Simulation summary

r2SCAN run on tetragonal CaCu₂SnS₄ in I-42m, No. 121 finished: largest linear electro-optic coefficient = 4.99 pm/V, largest EO figure of merit n³r = 95.2 pm/V, largest n³r divided by the dielectric constant along the field = 9.71 pm/V
r2SCAN run on monoclinic RbCO₂N₅ in Cc, No. 9 finished: largest linear electro-optic coefficient = 3.14 pm/V, largest EO figure of merit n³r = 11.9 pm/V, largest n³r divided by the dielectric constant along the field = 2.70 pm/V
r2SCAN run on orthorhombic Na₃Y(CO₃)₃ in Ama2, No. 40 finished: largest linear electro-optic coefficient = 3.28 pm/V, largest EO figure of merit n³r = 12.3 pm/V, largest n³r divided by the dielectric constant along the field = 1.80 pm/V
r2SCAN run on tetragonal MgGa₂S₄ in I-4, No. 82 finished: largest linear electro-optic coefficient = 2.40 pm/V, largest EO figure of merit n³r = 25.5 pm/V, largest n³r divided by the dielectric constant along the field = 3.34 pm/V
r2SCAN run on tetragonal AgGa₅Se₄S₄ in P-42m, No. 111 finished: largest linear electro-optic coefficient = 3.18 pm/V, largest EO figure of merit n³r = 50.1 pm/V, largest n³r divided by the dielectric constant along the field = 5.40 pm/V
r2SCAN run on orthorhombic InTaO₄ in Pnc2, No. 30 finished: largest linear electro-optic coefficient = 7.05 pm/V, largest EO figure of merit n³r = 65.4 pm/V, largest n³r divided by the dielectric constant along the field = 4.06 pm/V
r2SCAN and r2SCAN+rVV10 run on rhombohedral Cu₃TaTe₃Se in R3m, No. 160 finished: largest linear electro-optic coefficient = 1.46 pm/V, largest EO figure of merit n³r = 36.0 pm/V, largest n³r divided by the dielectric constant along the field = 4.11 pm/V
r2SCAN run on monoclinic Au₃P₁₁ in Cm, No. 8 finished: largest linear electro-optic coefficient = 1.51 pm/V, largest EO figure of merit n³r = 80.4 pm/V, largest n³r divided by the dielectric constant along the field = 5.44 pm/V
r2SCAN run on hexagonal TlGe₃TaO₉ in P-6c2, No. 188 finished: largest linear electro-optic coefficient = 5.30 pm/V, largest EO figure of merit n³r = 32.6 pm/V, largest n³r divided by the dielectric constant along the field = 2.31 pm/V
r2SCAN run on YAgSe2 in P212121 finished: largest linear electro-optic coefficient = 1.58 pm/V, largest EO figure of merit n³r = 33.3 pm/V, largest n³r divided by the dielectric constant along the field = 2.02 pm/V
r2SCAN run on monoclinic Ga2S3 in Cc finished: largest linear electro-optic coefficient = 4.32 pm/V, largest EO figure of merit n³r = 56.2 pm/V, largest n³r divided by the dielectric constant along the field = 5.02 pm/V
r2SCAN run on Cu3NbTeSe3 in R3m finished: largest linear electro-optic coefficient = 1.40 pm/V, largest EO figure of merit n³r = 29.6 pm/V, largest n³r divided by the dielectric constant along the field = 3.77 pm/V
r2SCAN run on monoclinic Sn₃GeO₅ in P2₁, No. 4 finished: largest linear electro-optic coefficient = 6.96 pm/V, largest EO figure of merit n³r = 91.3 pm/V, largest n³r divided by the dielectric constant along the field = 2.45 pm/V
r2SCAN run on IrAsS in Pca21 finished: largest linear electro-optic coefficient = 0.26 pm/V, largest EO figure of merit n³r = 13.3 pm/V, largest n³r divided by the dielectric constant along the field = 0.78 pm/V
r2SCAN run on monoclinic P₂Te₂O₉ in Cc, No. 9 finished: largest linear electro-optic coefficient = 4.23 pm/V, largest EO figure of merit n³r = 27.4 pm/V, largest n³r divided by the dielectric constant along the field = 1.97 pm/V
r2SCAN run on rhombohedral K₃B₆O₁₀Cl in R3m, No. 160 finished: largest linear electro-optic coefficient = 1.07 pm/V, largest EO figure of merit n³r = 4.11 pm/V, largest n³r divided by the dielectric constant along the field = 0.74 pm/V
r2SCAN run on tetragonal ordered Ba₀.₂₅Sr₂.₇₅AlO₄F in P422, No. 89 finished: largest linear electro-optic coefficient = 0.19 pm/V, largest EO figure of merit n³r = 1.10 pm/V, largest n³r divided by the dielectric constant along the field = 0.06 pm/V
r2SCAN and r2SCAN+rVV10 run on tetragonal LiY(BH₄)₄ in P-42m, No. 111 finished: largest linear electro-optic coefficient = 2.06 pm/V, largest EO figure of merit n³r = 8.10 pm/V, largest n³r divided by the dielectric constant along the field = 1.94 pm/V
r2SCAN and r2SCAN+rVV10 run on tetragonal ZnInAlSe₄ in I-4, No. 82 finished: largest linear electro-optic coefficient = 3.79 pm/V, largest EO figure of merit n³r = 60.8 pm/V, largest n³r divided by the dielectric constant along the field = 6.39 pm/V
r2SCAN run on rhombohedral MgAl₂TiO₆ in R3, No. 146 finished: largest linear electro-optic coefficient = 3.61 pm/V, largest EO figure of merit n³r = 25.6 pm/V, largest n³r divided by the dielectric constant along the field = 1.70 pm/V
r2SCAN and r2SCAN+rVV10 run on tetragonal ordered In₀.₅Al₀.₅Sb in P-4m2, No. 115 finished: largest linear electro-optic coefficient = 3.68 pm/V, largest EO figure of merit n³r = 153 pm/V, largest n³r divided by the dielectric constant along the field = 11.1 pm/V
r2SCAN run on Lu5Y11O24 in P1 finished: largest linear electro-optic coefficient = 0.15 pm/V, largest EO figure of merit n³r = 1.12 pm/V, largest n³r divided by the dielectric constant along the field = 0.09 pm/V
r2SCAN run on tetragonal Cu₂MgSiS₄ in I-42m, No. 121 finished: largest linear electro-optic coefficient = 0.58 pm/V, largest EO figure of merit n³r = 8.80 pm/V, largest n³r divided by the dielectric constant along the field = 1.07 pm/V
r2SCAN run on orthorhombic Y₃InO₆ in Cmc2₁, No. 36 finished: largest linear electro-optic coefficient = 5.05 pm/V, largest EO figure of merit n³r = 41.7 pm/V, largest n³r divided by the dielectric constant along the field = 2.33 pm/V